α-cristobalite SiO2(101) slab bearing 4.9 single silanols (≡Si-OH) per square nanometer of surface, band of the antisymmetric C-H stretch of CH3 bonded to C (2 modes per cell) at the reacting site before the step O-Hf(NEtMe)(OH)2* + H2O → O-Hf(OH)3* + HNEtMe (earlier: Hf(NEtMe)4 binds at O-H and loses NEtMe as HNEtMe, then H2O replaces the grafted group's NEtMe with OH, releasing HNEtMe (twice)), in-plane cell area of 1.6 nm² by DFT (PBEsol) (remark: not checked against measurements) => infrared intensity (per cell, field normal to the surface) 18 km/mol